Calculated properties

With DFT-PBEsol, we obtain for a N-for-S substitution in molybdenite (molybdenum disulphide) in P63/mmc (2H polytype, at the measured lattice, charge -1, C3v symmetry, local vibrational mode: the 2nd highest of 3, 2-fold degenerate) a ν_harm of 551 1/cm. With DFT-HSE06, we obtain for the vacancy–F complex (V_Ge–F_i) in germanium (at the measured lattice, charge -1, spin 1, about Cs symmetry, nucleus: Ge with 3 Ge at 2.47 to 2.53 Å, 3.36 Å from the atom with the most spin) (remark: the ground state is unsure; probably depends on the cell's size; the isotropic part lacks core polarization) a ⁷³Ge A-tensor principal component with the smallest absolute value of -129 MHz, a ⁷³Ge principal hyperfine coupling constant of intermediate magnitude of -129 MHz and a ⁷³Ge A-tensor eigenvalue of largest magnitude of -138 MHz. Calculations on an N atom (in C6H14NSi; bonded to 2 C and Si) of reacted SiH3(NiPr2) (split into C6H14NSi (on Pt) and 3 × H (on Pt)) on clean Pt(111) (coverage 0.94 per nm²) with r2SCAN on r2SCAN+rVV10 geometries (remark: other products may be lower) yield a net Bader charge of the nitrogen atom in the ground state of -1.56 e, a Bader charge on N in the core-hole state, including the charge of the hole of -1.35 e and an extra electrons in the adsorbate's Bader volumes with the core hole relative to the ground state (overestimate of charge transfer) of 0.68. With HSE06 ΔSCF on r2SCAN+rVV10 geometries, we obtain for a C atom (in C4H12HfN2; bonded to 3 H and N; one of 4 alike) of the adsorbed product of the step O-H* + O-Hf(NMe2)3* → (O)2Hf(NMe2)2* + HNMe2 (earlier: Hf(NMe2)4 binds at O-H and loses NMe2 as HNMe2) on a-InGaZnO4 functionalized with OH at 6.9 groups/nm² (coverage 0.86 per nm²) (remark: its lab check passed, but had no case like this; one small patch, and a learned potential made the glass; the surface is metastable, as it has a lower form; the product may have lower forms) a BE(C 1s) relative to E_vac of the surface prior to adsorption (single-line experimental calibration) of 290.11 eV. Calculations on the Ga–Y complex (Ga_Hf–Y_Hf) in HZO in Pc (polar orthorhombic phase, Hf and Zr in alternate (001) planes, charge -1, spin 1/2, about C1 symmetry, nucleus: Y with 7 O at 2.15 to 2.52 Å, part of the defect, 2.52 Å from the atom with the most spin) with DD-PBE0 on HSE06 geometries (remark: a lower, rearranged state exists) yield a N↑ − N↓ in the atom's Voronoi cell of 0.002 electrons. Calculations on H2O2 adsorbed on hydroxylated monoclinic HfO2(001), with 7.6 bridging OH per nm² (coverage 0.95 per nm², intact) with r2SCAN+rVV10 yield a shortest bond from adsorbate O to surface Hf of 2.38 Å, a H-bond distance (shortest), adsorbate O-H donor, H···O acceptor of 1.54 Å, a largest O-H bond length change, adsorbed minus free molecule of 0.063 Å and a largest change in d(O–O) from the free to the adsorbed molecule of 0.014 Å. Calculations on subsurface F interstitial in Mo(111) (the most weakly bound atom of an adsorbed layer of 9.7 F atoms/nm² (5 per cell), with the others left on the surface, most stable site up to 2.15 Å deep) with rev-vdW-DF2 (remark: this method missed its lab check on pure metals; metastable, as a structure with another adatom moved lies lower) yield a relative energy vs. surface F of 4.75 eV. With DFT-r2SCAN, we obtain for substitutional As on the In site at the In-core 30° Shockley partial in indium(III) phosphide in F-43m (Burgers vector 1/6⟨112⟩, line along ⟨110⟩, glide plane (111), core structure: glide set, with its core atoms paired along the line, one defect per 16.7 Å of line) a distance between arsenic and its closest atom in the bulk, charge +1 of 2.47 Å, a Lowdin charge of As, bulk defect in charge state +1 of 0.35 e and a Hirshfeld-projected atomic moment of arsenic in the bulk for defect charge +1 of 0.09 Bohr magnetons. Calculations on an In atom (neighbours O at 2.11, 2.17, 2.23, 2.27 and 2.35 Å; H at 1.85 Å; nearest metal Ga at 3.06 Å; 1.85 Å from the defect) at interstitial H (charge -1; as H on metal; nearest metals In at 1.8 Å, In at 2.0 Å, Ga at 2.7 Å, Ga at 2.9 Å and Ga at 3.0 Å) in non-crystalline In-Ga oxide of metal composition In:Ga = 1:2 with LAK on r2SCAN geometries (remark: such values missed their lab check, which had only other elements; a learned potential made the glass; usually not the lowest form at this charge) yield a ¹¹⁵In NQCC (C_Q) of 275 MHz and an electric field gradient asymmetry parameter of 0.69. With r2SCAN+rVV10, we obtain for a Ge dangling bond (backed by two Ge and one O) near the interface of GeO2 on Ge(001) (0.9 Å into the Ge from interface 1, total charge 0, reaction: Ge• + HF → Ge-F + H) (remark: one path at one site in one model; an end point may not be fully relaxed; not checked against measurements) a reaction energy ΔEr with non-interacting reactants and non-interacting products of 1.21 eV. With HSE06 on r2SCAN geometries, we obtain for an O atom (bonded to 4 In at 2.19 to 2.30 Å) in amorphous In-Ga oxide (In:Ga = 2:1) (defect-free, quenched sample 3) (remark: such values missed their lab check; a learned potential made the glass) a ¹⁷O quadrupole coupling constant (C_Q) of 1.82 MHz. With collision-limit rate theory on CCSD(T)//ωB97X-D3(BJ), we obtain for the gas-phase formation of Sc(C2H5)2Cl and Zn(C2H5)Cl from Sc(C2H5)Cl2 and Zn(C2H5)2 via ligand exchange (remark: not checked against measurements; no saddle was found, and the real rate may be far lower) a log10 of the upper-bound bimolecular rate constant in cm³/(molecule·s) at 100 °C (high-pressure limit) of -18.9, a log10 of the upper-bound bimolecular rate constant in cm³/(molecule·s) at 200 °C (high-pressure limit) of -16.9, a log10 of the upper-bound bimolecular rate constant in cm³/(molecule·s) at 300 °C (high-pressure limit) of -15.6 and a log10 of the upper-bound bimolecular rate constant in cm³/(molecule·s) at 400 °C (high-pressure limit) of -14.7. With RPBE//rev-vdW-DF2, we obtain for the dissociation of adsorbed Co(CH2CHCH2)(CO)3 into adsorbed Co(CH2CHCH)(CO)3 and H on the Cl-covered, Si-terminated CoSi2(111) surface (8.1 Cl nm⁻²) (1.49 nm² cell) (remark: the surface itself rearranges; the barrier may be too high, as the path starts above the reactants' lowest state; the layer rearranges into a higher form than its reference, and a lower one may exist; the reactant is unbound in this method, so this means little) an activation energy from the adsorbed reactant of 3.26 eV. Calculations on SiCl2I(ads) → SiCl2(ads) + I(ads) on tetragonal MoSi2(110) (Mo/Si termination) with harmonic transition-state theory on rev-vdW-DF2 (remark: this method missed its lab check on barriers) yield a log10 of the backward rate constant in site⁻¹ s⁻¹ at 300 °C and unit coverages of 11.8. With r2SCAN on r2SCAN+rVV10 geometries, we obtain for the adsorbed product of the step SiH4 → SiH3* + H* on clean Al(111) (coverage 0.91 per nm²) (remark: the product may have lower forms) a work function Φ of the adsorbate/substrate system of 4.53 eV. With optB86b-vdW, we obtain for HfS2 under PtSSe (Se-Pt-S from the bottom), AbC BaC-stacked bilayer (sites lettered from the bottom, anions in capitals, strained to a common lattice) (remark: not checked against measurements) a calculated band gap Eg of 0.39 eV. With PBEsol ΔSCF on r2SCAN+rVV10 geometries, we obtain for a C atom (in C10H10Ni; bonded to H and 2 C, and to Si of the surface; one of 2 alike) of reacted NiCp2 (inserted into a surface Si-Si bond) on (OH + H)/Si(100)-(2×1) (one pair per dimer, all OH on one side of the row) (coverage 0.85 per nm²) (remark: its lab check passed, but had no case like this; the surface is metastable, as it has a lower form; other products may be lower) a BE(C 1s) relative to E_vac of the surface prior to adsorption (single-line experimental calibration) of 288.78 eV. With HSE06 on r2SCAN geometries, we obtain for an O atom (bonded to 1 In, 1 Ga and 2 Zn; 2.34 Å from the defect) at an O vacancy holding one H (charge +1; as H on metal; the missing O was bonded to 1 Ga and 3 Zn; nearest metals Zn at 1.6 Å, Ga at 2.3 Å, Zn at 2.5 Å, Ga at 3.0 Å and Zn at 3.2 Å) in amorphous mixed oxide of indium, gallium and zinc in the atomic proportions 1:3:6 (remark: such values missed their lab check; a learned potential made the glass; the sign means little, as η is near 1) a ¹⁷O quadrupole coupling constant (C_Q) of -2.45 MHz. With DFT-PBEsol, we obtain for the band of the N-C stretch of CH3 bonded to N (mixed with the N-C stretch of CH2 bonded to C and N; C-C stretch of CH3 bonded to C; the higher in wavenumber of 2 such; one mode per cell) at the reacting site before the step N-Hf(NH2)(NEtMe)2* + NH3 → N-Hf(NH2)2(NEtMe)* + HNEtMe (earlier: Hf(NEtMe)4 binds at N-H and loses NEtMe as HNEtMe, then NH3 replaces the grafted group's NEtMe with NH2, releasing HNEtMe) on β-Si3N4(0001) with 6.0 NH2 and 6.0 NH per nm² (1.5 nm² cell) a bond length averaged over the stretching bonds of 1.447 Å. With r2SCAN ΔSCF on r2SCAN+rVV10 geometries, we obtain for a C atom (in C9H24N3Ti; bonded to 2 H, N and C; one of 3 alike) of the adsorbed product of the step O-H* + Ti(NEtMe)4 → O-Ti(NEtMe)3* + HNEtMe on hydroxyl-covered anatase TiO2(001) with a terminal OH density of 4.7 × 10¹⁴ cm⁻² (coverage 0.78 per nm²) (remark: not checked against measurements; the real surface's full reconstruction is left out; the product may have lower forms) a core-level C 1s binding-energy shift (relative to C bonded to 2 H, N and C in gaseous Ti(NEtMe)4) of -0.13 eV, an initial-state part of the C 1s shift (relative to C bonded to 2 H, N and C in gaseous Ti(NEtMe)4) of 0.79 eV and a final-state (screening) part of the C 1s shift (relative to C bonded to 2 H, N and C in gaseous Ti(NEtMe)4) of -0.92 eV. Calculations on the homogeneous gas-phase step Cu(Me-amd) + O ⟶ Cu(CH3NC(CH3)NCH2) + OH, with Me-amd = N,N'-dimethylacetamidinate (Me-amd: N,N'-dimethylacetamidinate) with transition-state theory with Eckart tunneling on PBE0-D3(BJ)//ωB97X-D3(BJ) (remark: not checked against measurements; in ωB97M-V at 300 °C it's limited by collisions, so only an upper bound; overstated, as the saddle lies below the reactants; the pair may be trapped as a complex) yield a log10(k∞/cm³ molecule⁻¹ s⁻¹) at 100 °C of -9.2, a log10(k∞/cm³ molecule⁻¹ s⁻¹) at 200 °C of -9.2, a log10(k∞/cm³ molecule⁻¹ s⁻¹) at 300 °C of -9.1 and a log10(k∞/cm³ molecule⁻¹ s⁻¹) at 400 °C of -9.1. Calculations on a host O atom near the a-Al2O3/SnO(001) interface (6.0 Å into the amorphous Al2O3 from interface 1, total charge +1, reaction: O-H → H on another O, sought towards the channel's middle) with HSE06+D3(BJ) (remark: one path at one site in one model; the products have a lower arrangement; not checked against measurements) yield an Ea,rev of 0.14 eV and a reaction energy of 0.49 eV. With DFT-HSE06, we obtain for a Pd-for-Ga substitution in beta-gallium(III) oxide in C2/m (on the Ga site with 6 O neighbours at a mean 2.00 Å, net spin 0 μB at charge +1 and 1 μB at charge 0) (remark: the host also self-traps holes; such values missed their lab check) a full width at half maximum of the emission band at 0 K for hole capture at charge 0 of 0.57 eV. With LAK on r2SCAN geometries, we obtain for an O atom (bonded to 1 In and 3 Zn; 3.76 Å from the defect) at interstitial H (charge +1; as a hydroxyl; nearest metals Zn at 2.3 Å, In at 2.5 Å, In at 2.6 Å, In at 2.8 Å and In at 2.9 Å) in non-crystalline In-Zn oxide of metal composition In:Zn = 1:2 (remark: such values missed their lab check; a learned potential made the glass; the sign means little, as η is near 1) a ¹⁷O quadrupole coupling constant (C_Q) of 2.38 MHz. Calculations on atomic N adlayer on Al-terminated Ni2Al3(10-11) (1.21 nm² cell) with RPBE//rev-vdW-DF2 (remark: not checked against measurements) yield an integral formation energy per adsorbate at 0.8 nm⁻², referred to gaseous N2 of -1.66 eV, an integral formation energy per adsorbate at 2.5 nm⁻², referred to gaseous N2 of -1.60 eV, an integral formation energy per adsorbate at 4.1 nm⁻², referred to gaseous N2 of -1.52 eV and an integral formation energy per adsorbate at 12.4 nm⁻², referred to gaseous N2 of -0.91 eV. Calculations on the reaction Ca-O + H2 → Ca-H + H-O of one molecule with one Ca-O bond in CaMgSi2O6 in non-crystalline form (at one 2.33 Å bond picked as typical, with the attacked Ca bonded to 8 O, and the leaving O to 1 Si, 1 Mg and 2 Ca at angles of 84°, 91° and 140° to the bond, with the molecule beside it, before it reacts) with r2SCAN+rVV10 (remark: a learned potential made the glass) yield a Ca(attacked)–O(leaving) distance of 2.35 Å, a d(Ca–H) between the attacked atom and the attacking atom from the molecule of 4.05 Å, a r(attacking H···transferred H) of 0.75 Å and an internuclear distance r from the migrating H to the leaving-group O of 2.41 Å. Calculations on Al(iPr-amd)Cl adsorbed on Al/Cu-terminated θ-CuAl2(101) (iPr-amd: N,N'-diisopropylacetamidinate) with rev-vdW-DF2 yield a longest C-N bond length in the adsorbate of 1.51 Å and a d_Al–Cl of the adsorbed species of 2.14 Å. Calculations on the reaction in water of the H2PO4⁻ anion with the silicon nitride model compound Si(NH2)F2-NHSiH3 to break the Si–N bond (3 further explicit waters, etchant at 1 mol/L, associative path) with r2SCAN-D4/SMD//B3LYP-D4 (remark: this method missed its lab check; the change with temperature is unreliable; probably overstates the barrier, as another protonated group would leave first; ωB97M-V's Si-N barriers are far below those from measured etch rates) yield a log10 k (Eyring, per bond, k in s⁻¹, 80 °C, 1 M etchant) of 6.5 and a log10 k (Eyring, per bond, k in s⁻¹, 160 °C, 1 M etchant) of 6.1. With PBEsol on r2SCAN geometries, we obtain for Sb diffusion via vacancies in tantalum mononitride in P-6m2 (on N's site, paired with a vacancy of N) (remark: not checked against measurements; a structure wasn't relaxed in its final electronic state; activation energies built on it missed their lab check) an activation energy for migration within the (001) plane of 4.47 eV, an upper bound on the 3D migration barrier of 6.36 eV and a highest saddle-point energy for solute jumps, relative to the most stable solute–vacancy pair of 4.47 eV. With r2SCAN+rVV10//rev-vdW-DF2, we obtain for the surface reaction CH3CH(CH3)OH_ads → CH3CH(CH3)O_ads + H_ads on Ru(0001) with 2.9 × 10¹⁴ cm⁻² of preadsorbed CH2CHCH2 (1.02 nm² cell) (remark: the same calculation in rev-vdW-DF2 missed its lab check on clean surfaces' barriers; it binds differently on the clean surface) a difference in gas-referenced transition-state energy between the covered and clean surfaces (covered − clean) of 0.00 eV. With r2SCAN + a Boltzmann size-effect model, we obtain for YCoGe2 in Cmcm ((110) top surface, current along [001], single crystal with fully diffuse surfaces) (remark: not checked against measurements; its bulk resistivity comes from a calculation that missed its lab check) a thin-film resistivity at 295 K and 5 nm thickness of 22.0 micro-ohm cm, a thin-film resistivity at 295 K and 10 nm thickness of 18.2 micro-ohm cm and a thin-film resistivity at 295 K and 20 nm thickness of 16.1 micro-ohm cm. Calculations on an ordered monolayer of the thiol C8H18S (R-SH → RS* + ½ H2, R = octyl) on clean Re(0001) (5.08 molecules per nm², 1 per cell) with r2SCAN+rVV10 on rev-vdW-DF2 geometries (remark: not checked against measurements) yield a grafting energy per molecule from the vapour onto the ungrafted surface (favourable when negative) of -2.64 eV and a WF of the uncoated surface of 5.16 eV.